DFT results

delta-AuSn (P63/mmc, no. 194), (0001)-plane biaxial strain: -2.4% by TASK => near-Fermi-level density of states (DOS, window half-width ≈ 0.2 eV) 0.311 states/eV per atom, average Fermi velocity 12.54 10⁵ m/s